With DFT-PBEsol, we obtain for the band of the bend of SiH bonded to three Si (4 modes per cell) at the reacting site before the step SiH2Cl2(g) → SiHCl2* + H* (at two neighbouring top atoms (bare Si and bare Si)) on (111)-oriented silicon with hydrogen surface termination outside the reaction site (A$_{cell}$ = 1.2 nm²) (remark: not checked against measurements) an IR intensity per cell with the field normal to the surface of 0.0 km/mol.
With DFT-PBEsol, we obtain for the band of the Si-O stretch of OH bonded to Si (mixed with the motion of the slab's own bonds; the lower in wavenumber of 2 such; one mode per cell) at the reacting site before the step O-H* + SiCl4 → O-SiCl3* + HCl on SiO$_{2}$ (amorphous, surface OH: 4.1 nm⁻²) (A$_{cell}$ = 1.5 nm²) (remark: not checked against measurements; one small patch, and a learned potential made the glass; less sure, as it couples to atoms that were held; rough, from few k-points) an integrated IR absorption intensity per cell, summed over both in-plane polarisations of 77 km/mol.